Relaxed structures from a DFT study of interstitial H at the Cd core of the 30° Shockley partial in CdTe (F-43m)

They can include metastable forms and reference structures, such as a clean host or a free molecule. Learned potentials proposed many of the starting structures, and made any amorphous part.

The defect in the dipole's cell (Cd288HTe288, charge +1), relaxed in r2SCAN:
577
Lattice="24.8616 -22.7179 1.0841 23.4425 22.7179 -1.3517 0 0 18.5481" pbc="T T T"
Cd 33.18 11.876 -0.666
Te 30.521 10.886 -0.551
Cd 17.087 11.747 -0.553
Te 17.127 14.613 -0.551
Te 27.881 7.098 -0.454
Cd 22.479 8.002 -0.45
Cd 30.535 8.068 -0.527
Te 22.477 10.845 -0.489
Cd 25.15 11.805 -0.489
Te 25.174 14.642 -0.464
Cd 19.82 15.55 -0.473
Cd 27.851 15.615 -0.506
Cd 27.923 4.277 -0.353
Te 19.885 18.403 -0.392
Te 27.897 18.445 -0.421
Cd 22.582 19.372 -0.373
Cd 34.161 0.746 -0.155
H 31.978 0.225 -0.089
Cd 17.438 0.373 -0.056
Cd 25.476 0.482 -0.141
Te 20.35 -4.255 0.128
Cd 31.147 -3.526 0.131
Cd 23.002 -3.316 0.062
Te 36.653 -4.232 0.212
Te 17.764 -8.038 0.344
Cd 36.613 -7.132 0.326
Cd 15.041 -3.248 0.345
Cd 12.417 -7.074 0.614
Cd 39.373 -3.405 0.61
Te 9.738 -8.033 0.731
Te 12.397 -4.281 0.69
Cd 7.136 -3.28 0.848
Te 39.651 -0.527 0.917
Te 47.594 -0.501 0.854
Cd 44.954 0.47 0.916
Te 7.232 -0.449 0.964
Cd 4.599 0.502 1.087
Te 4.87 3.335 1.325
Cd 7.593 4.252 1.336
Cd 39.959 4.383 1.319
Te 7.653 7.107 1.441
Te 39.931 7.18 1.406
Cd 37.346 0.756 1.648
Te 13.114 3.175 1.616
Te 37.247 3.509 1.63
Cd 10.372 7.97 1.554
Cd 34.538 8.138 1.633
Te 34.532 10.941 1.643
Cd 13.072 11.769 1.644
Te 15.76 7.031 1.734
Cd 15.77 4.163 1.782
Te 31.901 7.112 1.784
Cd 18.436 7.971 1.82
Te 18.443 10.829 1.773
Te 26.503 10.87 1.828
Cd 21.123 11.773 1.827
Cd 29.172 11.838 1.772
Te 21.157 14.622 1.846
Te 29.182 14.663 1.805
Te 21.256 3.299 1.934
Cd 31.928 4.304 1.928
Te 23.854 7.081 1.875
Cd 26.515 8.04 1.865
Cd 23.84 15.582 1.858
Te 23.897 18.423 1.94
Cd 26.584 19.402 1.905
Cd 13.59 0.303 1.986
Te 29.301 3.306 1.968
Cd 23.911 4.246 1.974
Te 26.799 -0.508 2.203
Te 34.938 -0.506 2.246
Cd 21.489 0.474 2.174
Te 18.861 -0.491 2.258
Cd 29.392 0.513 2.307
Cd 24.404 -18.443 2.44
Te 24.371 -4.265 2.384
Cd 27.033 -3.344 2.393
Te 21.714 -19.42 2.512
Te 24.473 -15.607 2.527
Cd 27.162 -14.659 2.501
Te 27.178 -11.813 2.525
Cd 29.864 -10.89 2.541
Te 21.779 -8.032 2.543
Te 29.854 -8.031 2.496
Cd 24.447 -7.101 2.488
Te 32.524 -4.278 2.485
Cd 35.225 -3.425 2.491
Cd 19 -3.312 2.454
Cd 19.182 -14.616 2.621
Te 35.246 -11.873 2.623
Cd 21.823 -10.859 2.568
Cd 32.549 -7.162 2.563
Te 16.366 -4.289 2.628
Te 19.146 -11.801 2.665
Te 37.953 -8.067 2.662
Cd 16.419 -7.097 2.671
Cd 13.774 -10.848 2.848
Te 13.753 -8.043 2.914
Cd 40.654 -7.176 2.852
Te 40.713 -4.305 2.933
Cd 43.429 -3.376 3.017
Cd 11.122 -3.279 3.036
Cd 8.412 -7.074 3.058
Te 8.439 -4.258 3.148
Te 43.619 -0.526 3.23
Te 11.184 -0.476 3.327
Cd 8.576 0.535 3.263
Cd 41.025 0.516 3.251
Te 3.268 -0.475 3.398
Cd 0.624 0.482 3.45
Te 41.184 3.32 3.621
Te 8.946 3.344 3.662
Cd 38.598 8.127 3.739
Cd 11.716 4.172 3.865
Te 11.699 7.042 3.896
Te 35.908 7.219 3.937
Cd 35.882 4.432 3.978
Cd 14.396 7.943 4.049
Te 14.409 10.822 3.977
Cd 33.181 11.879 3.972
Te 17.206 3.278 4.145
Cd 30.54 8.07 4.108
Te 22.479 10.85 4.149
Te 30.521 10.889 4.083
Cd 17.092 11.753 4.089
Cd 25.153 11.808 4.149
Te 17.13 14.616 4.091
Cd 27.853 15.617 4.13
Te 33.304 3.335 4.216
Cd 19.869 4.221 4.244
Te 19.813 7.067 4.152
Te 27.885 7.095 4.18
Cd 22.485 8.009 4.191
Te 25.175 14.644 4.173
Cd 19.823 15.55 4.167
Te 27.898 18.447 4.213
Te 25.295 3.3 4.299
Cd 27.937 4.272 4.29
Te 19.887 18.402 4.251
Cd 22.584 19.371 4.267
Te 14.898 -0.508 4.496
Te 22.844 -0.488 4.507
Te 30.878 -0.512 4.507
Cd 25.475 0.476 4.527
Cd 33.475 0.544 4.53
Cd 17.514 0.469 4.582
Cd 28.41 -18.444 4.733
Te 28.416 -4.27 4.711
Cd 23.013 -3.317 4.702
Te 25.71 -19.403 4.753
Cd 20.434 -18.432 4.838
Te 28.489 -15.598 4.816
Cd 31.191 -14.677 4.848
Cd 25.833 -10.878 4.843
Te 25.805 -8.036 4.808
Cd 28.483 -7.122 4.813
Te 20.363 -4.265 4.77
Cd 31.083 -3.36 4.771
Te 20.473 -15.606 4.931
Cd 23.157 -14.649 4.851
Te 23.153 -11.815 4.884
Te 31.213 -11.819 4.862
Cd 33.917 -10.937 4.945
Te 33.923 -8.059 4.888
Cd 20.43 -7.088 4.867
Te 36.634 -4.221 4.854
Cd 15.024 -3.284 4.946
Cd 17.807 -10.857 4.993
Te 17.769 -8.044 4.985
Cd 36.607 -7.117 4.964
Te 15.124 -11.786 5.153
Cd 39.35 -3.389 5.246
Cd 12.42 -7.084 5.25
Te 12.393 -4.281 5.35
Te 9.738 -8.029 5.369
Cd 7.139 -3.285 5.477
Te 39.595 -0.507 5.539
Te 47.594 -0.502 5.496
Te 7.248 -0.452 5.588
Cd 44.956 0.469 5.563
Cd 4.613 0.502 5.721
Cd 12.487 0.298 5.827
Te 4.88 3.335 5.962
Cd 7.609 4.247 5.994
Cd 39.967 4.383 5.962
Te 39.933 7.181 6.043
Te 7.658 7.103 6.086
Cd 37.241 0.76 6.205
Te 13.03 3.164 6.183
Cd 10.381 7.95 6.237
Te 37.262 3.512 6.28
Cd 34.54 8.141 6.266
Te 34.535 10.945 6.279
Cd 13.066 11.779 6.281
Cd 15.737 4.069 6.44
Te 15.737 6.967 6.375
Te 31.901 7.125 6.423
Te 18.435 10.809 6.411
Cd 29.172 11.836 6.407
Te 29.179 14.661 6.441
Cd 31.925 4.313 6.521
Te 23.86 7.082 6.512
Cd 18.404 7.945 6.46
Cd 26.523 8.037 6.499
Te 26.505 10.868 6.465
Cd 21.114 11.762 6.466
Te 21.156 14.613 6.484
Cd 23.838 15.578 6.496
Cd 26.588 19.399 6.543
Te 21.267 3.299 6.577
Te 29.308 3.295 6.601
Cd 23.923 4.247 6.609
Te 23.901 18.42 6.578
Te 26.87 -0.492 6.828
Te 34.873 -0.507 6.826
Cd 21.499 0.471 6.815
Cd 29.51 0.473 6.817
Te 18.871 -0.483 6.892
Te 24.378 -4.258 7.026
Cd 27.039 -3.327 7.021
Te 21.714 -19.42 7.148
Cd 24.402 -18.444 7.077
Cd 27.159 -14.66 7.136
Te 29.851 -8.039 7.134
Cd 24.451 -7.094 7.125
Te 32.497 -4.271 7.084
Cd 35.187 -3.383 7.129
Cd 18.986 -3.309 7.073
Te 24.471 -15.608 7.163
Te 27.176 -11.815 7.161
Cd 21.825 -10.856 7.207
Cd 29.863 -10.894 7.176
Te 21.782 -8.029 7.185
Cd 32.538 -7.141 7.187
Cd 19.182 -14.614 7.26
Te 35.249 -11.887 7.274
Te 19.148 -11.8 7.305
Te 37.95 -8.059 7.298
Cd 16.421 -7.08 7.301
Te 16.354 -4.277 7.259
Cd 13.775 -10.843 7.484
Cd 40.649 -7.165 7.488
Te 13.757 -8.037 7.553
Te 40.704 -4.294 7.563
Cd 8.408 -7.075 7.698
Cd 43.422 -3.371 7.652
Cd 11.082 -3.217 7.667
Te 8.424 -4.261 7.786
Te 43.594 -0.521 7.862
Cd 8.642 0.428 7.903
Cd 40.989 0.514 7.867
Te 3.275 -0.477 8.03
Cd 0.631 0.481 8.086
Te 11.23 -0.487 8.158
Te 8.927 3.282 8.311
Te 41.191 3.315 8.261
Cd 38.597 8.127 8.374
Cd 11.7 4.027 8.523
Te 11.708 6.946 8.55
Cd 35.859 4.43 8.604
Te 35.908 7.219 8.571
Te 14.403 10.811 8.606
Cd 33.181 11.878 8.607
Cd 14.377 7.933 8.672
Cd 30.537 8.075 8.743
Te 30.52 10.894 8.722
Cd 17.087 11.749 8.721
Te 17.127 14.614 8.722
Te 17.194 3.228 8.789
Te 33.291 3.32 8.827
Te 19.81 7.057 8.783
Te 27.887 7.091 8.817
Cd 22.481 8.003 8.823
Te 22.479 10.846 8.785
Cd 25.152 11.806 8.784
Te 25.175 14.642 8.81
Cd 19.819 15.551 8.801
Cd 27.853 15.614 8.768
Te 25.3 3.298 8.935
Cd 19.841 4.207 8.87
Cd 27.944 4.264 8.91
Te 19.885 18.403 8.882
Te 27.898 18.445 8.853
Cd 22.582 19.372 8.901
Te 14.855 -0.559 8.96
Te 22.863 -0.482 9.142
Te 30.881 -0.513 9.135
Cd 25.507 0.471 9.133
Cd 33.488 0.517 9.133
Cd 17.435 0.374 9.218
Te 28.422 -4.268 9.341
Cd 23.006 -3.312 9.335
Te 25.711 -19.403 9.389
Cd 28.411 -18.445 9.365
Te 25.807 -8.037 9.444
Cd 28.483 -7.116 9.445
Te 20.353 -4.253 9.402
Cd 31.095 -3.356 9.386
Cd 20.438 -18.433 9.477
Te 28.486 -15.6 9.452
Cd 31.183 -14.673 9.482
Cd 23.158 -14.65 9.488
Te 23.155 -11.817 9.521
Te 31.212 -11.817 9.498
Cd 25.835 -10.878 9.48
Te 33.916 -8.042 9.515
Cd 20.427 -7.076 9.503
Te 36.624 -4.214 9.479
Te 20.474 -15.608 9.569
Cd 33.909 -10.913 9.573
Cd 17.805 -10.85 9.629
Te 17.766 -8.036 9.618
Cd 36.602 -7.106 9.598
Cd 15.041 -3.247 9.619
Te 15.125 -11.784 9.789
Cd 12.418 -7.073 9.888
Cd 39.338 -3.389 9.879
Te 9.739 -8.031 10.005
Te 12.398 -4.28 9.964
Cd 7.137 -3.28 10.122
Te 47.591 -0.501 10.128
Te 39.594 -0.509 10.178
Te 7.233 -0.449 10.238
Cd 44.95 0.468 10.187
Cd 4.6 0.502 10.362
Te 4.87 3.335 10.6
Cd 7.594 4.252 10.611
Cd 39.965 4.383 10.592
Te 7.653 7.107 10.716
Te 39.933 7.181 10.678
Cd 37.242 0.762 10.836
Cd 10.372 7.971 10.828
Te 13.114 3.175 10.89
Te 37.259 3.514 10.903
Cd 34.541 8.142 10.896
Te 34.535 10.946 10.916
Cd 13.071 11.774 10.915
Te 15.76 7.032 11.008
Te 18.444 10.83 11.046
Cd 29.173 11.839 11.046
Cd 15.77 4.164 11.056
Cd 31.923 4.316 11.115
Te 23.857 7.082 11.148
Te 31.902 7.128 11.057
Cd 18.436 7.972 11.093
Cd 26.519 8.041 11.128
Te 26.504 10.871 11.101
Cd 21.124 11.774 11.101
Te 21.158 14.622 11.119
Te 29.183 14.664 11.08
Cd 23.841 15.582 11.132
Te 21.259 3.301 11.206
Te 29.308 3.298 11.235
Cd 23.916 4.246 11.235
Te 23.898 18.423 11.214
Cd 26.585 19.402 11.179
Cd 13.589 0.304 11.26
Cd 21.489 0.475 11.436
Cd 29.508 0.475 11.419
Te 18.86 -0.489 11.53
Te 26.87 -0.492 11.46
Te 34.876 -0.508 11.463
Cd 27.039 -3.327 11.641
Cd 24.405 -18.444 11.715
Te 24.378 -4.259 11.657
Te 32.497 -4.271 11.717
Cd 19.002 -3.311 11.727
Te 21.716 -19.422 11.788
Te 24.472 -15.608 11.801
Cd 27.161 -14.661 11.775
Te 27.176 -11.816 11.798
Cd 21.824 -10.856 11.841
Cd 29.864 -10.895 11.814
Te 21.782 -8.029 11.817
Te 29.851 -8.04 11.769
Cd 24.451 -7.094 11.758
Cd 32.538 -7.142 11.825
Cd 35.186 -3.384 11.758
Cd 19.182 -14.613 11.894
Te 35.246 -11.873 11.896
Te 19.148 -11.799 11.939
Te 37.951 -8.063 11.926
Cd 16.421 -7.095 11.945
Te 16.368 -4.287 11.902
Cd 13.776 -10.845 12.12
Cd 40.65 -7.168 12.121
Te 13.755 -8.039 12.188
Te 40.706 -4.297 12.192
Cd 8.413 -7.073 12.332
Cd 43.424 -3.372 12.285
Cd 11.122 -3.279 12.31
Te 8.44 -4.257 12.422
Te 43.602 -0.522 12.495
Cd 8.576 0.536 12.538
Cd 41 0.515 12.492
Te 11.184 -0.475 12.603
Te 3.267 -0.475 12.672
Cd 0.623 0.481 12.723
Te 8.946 3.345 12.937
Te 41.184 3.316 12.897
Cd 38.6 8.129 13.008
Cd 11.716 4.173 13.139
Cd 35.883 4.437 13.231
Te 11.7 7.042 13.171
Te 35.909 7.224 13.207
Te 14.409 10.823 13.247
Cd 33.182 11.881 13.243
Cd 14.396 7.945 13.322
Te 17.206 3.279 13.418
Te 33.301 3.342 13.438
Te 19.814 7.068 13.425
Cd 30.542 8.073 13.379
Te 22.479 10.851 13.423
Te 30.523 10.892 13.36
Cd 17.092 11.755 13.36
Cd 25.154 11.808 13.422
Te 17.129 14.619 13.359
Te 25.175 14.644 13.448
Cd 19.822 15.552 13.439
Cd 27.853 15.616 13.405
Cd 19.869 4.222 13.514
Cd 27.933 4.283 13.525
Te 27.885 7.104 13.45
Cd 22.486 8.009 13.461
Te 19.885 18.404 13.518
Te 27.898 18.447 13.487
Cd 22.583 19.372 13.539
Te 25.295 3.303 13.567
Cd 25.476 0.476 13.738
Cd 33.468 0.553 13.721
Te 14.898 -0.507 13.77
Te 22.845 -0.487 13.767
Te 30.876 -0.512 13.759
Cd 17.515 0.469 13.853
Te 25.711 -19.403 14.028
Cd 28.411 -18.443 14.008
Te 20.364 -4.264 14.045
Te 28.418 -4.27 13.971
Cd 31.087 -3.361 14.005
Cd 23.015 -3.316 13.97
Cd 20.433 -18.433 14.112
Te 28.49 -15.598 14.091
Cd 31.191 -14.677 14.123
Cd 23.156 -14.649 14.124
Te 31.213 -11.819 14.138
Cd 25.833 -10.878 14.115
Te 33.921 -8.055 14.148
Te 25.805 -8.036 14.08
Cd 20.431 -7.087 14.139
Cd 28.482 -7.122 14.078
Te 36.632 -4.221 14.106
Te 20.472 -15.607 14.205
Te 23.153 -11.815 14.157
Cd 33.916 -10.934 14.216
Cd 36.607 -7.117 14.229
Cd 15.024 -3.283 14.219
Cd 17.808 -10.856 14.267
Te 17.77 -8.043 14.259
Te 15.126 -11.784 14.426
Cd 12.421 -7.083 14.524
Cd 39.348 -3.4 14.511
Te 9.739 -8.027 14.644
Te 12.394 -4.28 14.624
Cd 7.14 -3.285 14.751
Te 39.623 -0.519 14.812
Te 47.589 -0.501 14.767
Cd 44.949 0.469 14.825
Te 7.248 -0.452 14.862
Cd 4.613 0.502 14.996
Cd 12.488 0.299 15.101
Te 4.881 3.335 15.236
Cd 39.958 4.38 15.23
Cd 7.61 4.247 15.269
Te 39.929 7.177 15.314
Cd 37.271 0.755 15.417
Te 7.659 7.103 15.361
Te 13.031 3.165 15.457
Te 37.246 3.505 15.547
Cd 10.381 7.951 15.511
Cd 34.545 8.143 15.533
Te 15.737 6.967 15.649
Te 34.535 10.946 15.553
Cd 13.067 11.776 15.553
Cd 15.738 4.069 15.714
Cd 31.929 4.314 15.712
Te 31.905 7.124 15.7
Cd 18.404 7.945 15.733
Te 18.435 10.81 15.683
Te 26.504 10.869 15.74
Cd 21.114 11.763 15.739
Cd 29.172 11.836 15.683
Te 29.179 14.66 15.717
Te 21.265 3.299 15.849
Te 23.859 7.083 15.785
Cd 26.52 8.039 15.769
Te 21.154 14.614 15.757
Cd 23.837 15.579 15.769
Cd 26.587 19.4 15.817
Cd 29.389 0.54 15.913
Te 29.297 3.342 15.871
Cd 23.918 4.249 15.873
Te 23.899 18.42 15.851
Te 34.9 -0.545 16.031
Te 26.807 -0.504 16.086
Cd 21.5 0.471 16.076
Te 18.871 -0.483 16.163
Te 24.374 -4.262 16.3
Te 32.516 -4.271 16.334
Cd 18.985 -3.309 16.346
Cd 27.035 -3.343 16.268
Te 21.713 -19.421 16.422
Cd 24.402 -18.443 16.351
Te 24.471 -15.607 16.437
Cd 27.159 -14.657 16.41
Te 27.176 -11.812 16.434
Te 29.852 -8.031 16.407
Cd 24.449 -7.1 16.396
Cd 35.225 -3.443 16.415
Cd 19.181 -14.618 16.532
Te 35.248 -11.885 16.546
Cd 21.824 -10.859 16.481
Cd 29.863 -10.889 16.45
Te 21.78 -8.031 16.459
Cd 32.545 -7.153 16.453
Te 16.354 -4.277 16.533
Te 19.147 -11.803 16.579
Te 37.951 -8.062 16.564
Cd 16.421 -7.08 16.574
Cd 13.776 -10.843 16.756
Te 13.757 -8.038 16.827
Cd 40.652 -7.171 16.76
Te 40.711 -4.299 16.829
Cd 43.428 -3.371 16.922
Cd 11.082 -3.218 16.941
Cd 8.408 -7.075 16.972
Te 8.424 -4.262 17.061
Te 43.604 -0.521 17.135
Cd 41.005 0.521 17.137
Cd 8.643 0.427 17.178
Te 3.272 -0.476 17.302
Te 11.231 -0.487 17.433
Cd 0.628 0.481 17.357
Te 41.184 3.32 17.533
Te 8.928 3.281 17.585
Cd 38.603 8.126 17.647
Cd 11.7 4.028 17.797
Te 11.708 6.946 17.823
Te 35.906 7.224 17.848
Cd 35.857 4.443 17.869
Cd 14.378 7.933 17.945
Te 14.403 10.811 17.88
Te 17.194 3.227 18.063
Te 33.257 3.348 18.106
Cd 19.841 4.206 18.144
Te 19.809 7.056 18.057
Te 14.857 -0.559 18.234
Te 25.289 3.303 18.21
Te 30.531 -0.624 18.402
Te 22.845 -0.486 18.415
Cd 28.41 -18.444 18.639
Te 28.421 -4.251 18.616
Te 25.71 -19.403 18.663
Cd 20.436 -18.433 18.749
Te 28.485 -15.598 18.726
Te 25.808 -8.032 18.719
Cd 28.483 -7.117 18.719
Te 20.474 -15.607 18.842
Cd 31.183 -14.671 18.756
Cd 23.158 -14.649 18.762
Te 23.157 -11.815 18.795
Te 31.211 -11.813 18.772
Cd 25.837 -10.876 18.754
Cd 33.91 -10.917 18.847
Te 33.918 -8.041 18.789
Cd 20.424 -7.079 18.777
Cd 17.804 -10.852 18.903
Te 15.123 -11.786 19.063
